Cu substituting for Ru at the coincidence interface of RuAl(110) with N-terminated TiN(111), most stable site, one solute atom per 1.64 nm², matched at 13:21 surface cells, rotated by 11.3°, TiN strained by 1.7% and -1.2% | DFT-r2SCAN (remark: an idealized interface, with no sites tried inside the TiN) | d_min(Cu-N) at the Cu solute 1.95 Å | d_min(Cu-Al) at the Cu solute 2.53 Å | net atomic charge of the Cu solute (Bader) -0.48 e | Voronoi polyhedral volume of the Cu solute atom 12.5 Å3
Cu at the Ru(0001)/TiN(111) coincidence interface with N-terminated TiN, site of lowest segregation energy, one solute atom per 1.01 nm², near-coincidence match of 16:13 surface cells, in-plane rotation 13.9°, misfit accommodated by straining TiN 0.3% and 0.3% | DFT-r2SCAN (remark: an idealized interface, with no sites tried inside the TiN) | d_min(Cu-N) at the Cu solute 2.27 Å | d_min(Cu-Ru) at the Cu solute 2.61 Å | d_min(Cu-Ti) at the Cu solute 2.97 Å | net atomic charge of the Cu solute (Bader) 0.34 e | Voronoi polyhedral volume of the Cu solute atom 12.9 Å3